Formula & Space group & System & Functional & Lattice strain perpendicular to the (001) planes [%] \\
\hline
Br4 Cd1 Hg1 & P4̄m2, #115 & biaxially strained by +2% in the (001) plane & PBE+D3(BJ) & -3.391 \\